First-principles data

[r²SCAN with the coupling to phonons] La2SeCl2 (space group R-3m): linear specific heat coefficient γel (r2SCAN, incl. any SOC correction) = 7.68 mJ/(mol K²)
[r²SCAN with the coupling to phonons] Mo2GaC MAX phase: linear specific heat coefficient γel (r2SCAN, incl. any SOC correction) = 9.71 mJ/(mol K²)
[r²SCAN with the coupling to phonons] Sc4P3Se (space group Cmmm, no. 65): linear specific heat coefficient γel (r2SCAN, incl. any SOC correction) = 5.04 mJ/(mol K²)
[r²SCAN with the coupling to phonons] ZrNi4P2 (space group P42/mnm): linear specific heat coefficient γel (r2SCAN, incl. any SOC correction) = 20.67 mJ/(mol K²)
[r²SCAN with the coupling to phonons] MgZr2Ga2 (space group P4/mbm): linear specific heat coefficient γel (r2SCAN, incl. any SOC correction) = 5.11 mJ/(mol K²)
[r²SCAN with the coupling to phonons] YCuSi2 (space group Cmcm, no. 63): linear specific heat coefficient γel (r2SCAN, incl. any SOC correction) = 2.41 mJ/(mol K²)
[Eliashberg theory (on r²SCAN's linear response, with PBEsol's spin-orbit correction)] Pt8Au (space group Immm, no. 71): linear specific heat coefficient γel (r2SCAN, incl. any SOC correction) = 35.33 mJ/(mol K²), anisotropic Eliashberg Tc with the r2SCAN functional (incl. SOC correction, if any) = 0.4 K, electron-phonon mass enhancement parameter λ at the r2SCAN level, after any spin-orbit coupling correction = 0.42, Tc (iso. Eliashberg, r2SCAN, incl. any SOC correction) = 0.3 K, clean-limit λL (r2SCAN, SOC-corrected where applicable) = 41 nm, r2SCAN superconducting coherence length in the clean limit, including any spin-orbit correction = 1390 nm
[r²SCAN with the coupling to phonons] Mo2NiB2 (space group Immm): linear specific heat coefficient γel (r2SCAN, incl. any SOC correction) = 4.76 mJ/(mol K²)
[r²SCAN with the coupling to phonons] Ti6O (space group P-31c, no. 163): linear specific heat coefficient γel (r2SCAN, incl. any SOC correction) = 13.64 mJ/(mol K²)
[r²SCAN with the coupling to phonons] Sc3RuSi3 (space group C2/m, no. 12), spin-orbit: if heavy: linear specific heat coefficient γel (r2SCAN, incl. any SOC correction) = 8.78 mJ/(mol K²)
[r²SCAN with the coupling to phonons] Zr3AlO (space group Cmcm): linear specific heat coefficient γel (r2SCAN, incl. any SOC correction) = 7.93 mJ/(mol K²)
[Eliashberg theory (on r²SCAN's linear response, with PBEsol's spin-orbit correction)] ScPtSi2 (space group Pnma, no. 62): linear specific heat coefficient γel (r2SCAN, incl. any SOC correction) = 5.61 mJ/(mol K²), anisotropic Eliashberg Tc with the r2SCAN functional (incl. SOC correction, if any) = 1.8 K, λ = 0.51, superconducting Tc within the isotropic approximation to Eliashberg theory = 1.6 K, clean-limit λL (r2SCAN, SOC-corrected where applicable) = 77 nm, r2SCAN superconducting coherence length in the clean limit, including any spin-orbit correction = 225 nm